Within r²SCAN shifted to the HSE06 gap, GaZn₃AgS₅ (space group P1, #1) is found to have a refractive index n at 32° from [010] (λ = 589 nm) of 2.44, a refractive index at 589 nm at 51° to the c axis of 2.44 and an index of refraction at 589 nm along a principal axis tilted 4° from a of 2.46.